A (1 1 0)-oriented surface of NiPd₂ in Immm (10.8-Å-thick slab) was studied in DFT (r2SCAN), where its mean distance to the nearest neighbour equals 2.600 Å, its distance between the film's outermost nuclei equals 8.740 Å and its shortest distance between two atoms equals 2.593 Å.

Within DFT-PBEsol, a (0 0 1)-oriented surface of Ca₄LaSe₅ in I4/mmm (14.8-Å-thick slab) is found to have a work function of 2.83 eV.

A neutral Mg vacancy in MgWPd6 in P4/mmm (32-atom cell, from the pure elements) was studied in hybrid DFT (HSE06) (remark: doubtful: it includes the strain energy of another functional's geometry), where its formation energy equals 3.14 eV.

Within DFT (r2SCAN), the (100) surface of CaPdGa2Ge in I4mm (4.1 Å film) is found to have a surface energy of 1.02 J/m2.

Neutral V(Mo) in MoTa₃ in P4/nmm (tantalum-rich, 32 atoms/cell) was studied in DFT (r2SCAN), where its formation energy equals 2.68 eV.

A (0 0 1)-oriented surface of InKS in Cmcm (15.0-Å-thick slab) was studied in hybrid DFT (HSE06), where its electron affinity equals 2.74 eV.

Neutral V(Ag) in Ag₂Au₇ in P3̄1m (supercell of 27 atoms) was studied in hybrid DFT (HSE06) (remark: doubtful), where its density of states within about 0.4 eV of the Fermi level equals 0.296 states/eV per atom.

Within r²SCAN+D3(BJ), neutral V(Mo) (next to 6 S) in Mo₃S₃Se₂Te in P3m1 (36-atom supercell, referenced to the pure elements) is found to have a formation energy of 6.65 eV.

Within DFT-PBEsol, neutral V(P) in P₃SSc₈Te₃ in R3̄m (30-atom supercell, referenced to the pure elements) is found to have a formation energy of 3.99 eV.

Mo₂Zn in P3̄m1 was studied in PET-MAD-S 1.6 (machine-learned potential), where its elastic constant C44 equals 100.3 GPa, its Poisson's ratio (Hill average) equals 0.296, its longitudinal speed of sound in a polycrystal equals 5.954 km/s, its transverse speed of sound in a polycrystal equals 3.203 km/s and its elastic Debye temperature equals 431.2 K.

Within PET-MAD-S 1.6 (machine-learned potential), the (11-20) surface of MgSn4Te5 in R-3m (8.8 Å film) is found to have a surface energy of 0.20 J/m2.

Within DFT-PBEsol, Fe(Co) (site 5 of 5) in Co₉Ir₂Ru in P6̄m2 (11.1% Fe-doped) is found to have a density of states within about 0.4 eV of the Fermi level of 1.186 states/eV per atom, a spin polarisation near the Fermi level of -10.69 %, a net spin moment of the cell of 13.03 μB and a largest spin moment on one atom of 1.724 μB.

Within hybrid DFT (HSE06), Ba₂CoO₇Si₂ in C2/c is found to have a theoretical widest gap near the Fermi level of 4.532 eV, a theoretical gap between filled and empty levels of 4.532 eV and a largest spin moment on one atom of 2.618 μB.

CoNiCu6 in P3m1 was studied in EAM (force field), where its bulk modulus equals 138 GPa.

Within N12, a (1 1 0)-oriented surface of GaRu₂Sc₃ in P4/mmm (9.1-Å-thick slab) is found to have a density of states within about 0.2 eV of the Fermi level of 0.825 states/eV per atom.

Al₄CuNiRuW in Fmm2 was studied in r²SCAN-L (remark: doubtful: it includes the strain energy of another functional's geometry), where its energy of mixing from Ru2NiCuAl4 and W2NiCuAl4 in the Pmmm structure equals 24.93 meV/atom.